DFT results

## Ca6Ga2Os (Immm)
r²SCAN results
net magnetic moment: 0.12 μB/atom